{"compound": "SnZr₂MoS₈", "space_group": "#12", "system": "neutral S-site vacancy (next to 1 Sn and 2 Zr), 24-atom cell, from the pure elements", "method": "DFT-LDA", "remark": "doubtful: it includes the strain energy of another functional's geometry", "defect formation enthalpy ΔH_f [eV]": 2.26}
{"compound": "PbTi₂O₅", "space_group": "#59", "system": "neutral O-site vacancy (2-fold site), 32-atom cell, from the pure elements", "method": "r2SCAN meta-GGA", "defect formation enthalpy ΔH_f [eV]": 5.75}
{"compound": "ZnGeN2", "space_group": "R3m", "system": "neutral Ge vacancy, 28-atom cell, from the pure elements", "method": "PBEsol+D3", "remark": "doubtful: it includes the strain energy of another functional's geometry", "defect formation enthalpy ΔH_f [eV]": 5.30}
{"compound": "BaAgInP₂", "space_group": "#12", "system": "neutral Ba-site vacancy, 30-atom cell, from the pure elements", "method": "HSE06 hybrid DFT", "remark": "doubtful: it includes the strain energy of another functional's geometry", "defect formation enthalpy ΔH_f [eV]": 4.31}
{"compound": "VMnAl2", "space_group": "P4/mmm", "system": "neutral Al-on-V antisite, 32-atom cell, from the pure elements", "method": "GGA-PBEsol", "defect formation enthalpy ΔH_f [eV]": 0.05}
{"compound": "GeSi₅", "space_group": "#186", "system": "neutral Ge-site vacancy, 48-atom cell, Ge-rich", "method": "GGA-PBEsol", "remark": "doubtful: the cells may differ in a second way, such as a distortion that only some of them made, so their differences needn't come from the stated change", "defect formation enthalpy ΔH_f [eV]": 3.09}
{"compound": "Sr₂LaRh₄Sb₃", "space_group": "#115", "system": "neutral Sr-site vacancy, 30-atom cell, from the pure elements", "method": "GGA-PBEsol", "defect formation enthalpy ΔH_f [eV]": 2.84}
{"compound": "Ba₂CdBi₂", "space_group": "#36", "system": "neutral Cd-site vacancy, 30-atom cell, from the pure elements", "method": "r2SCAN+D3(BJ)", "defect formation enthalpy ΔH_f [eV]": 1.82}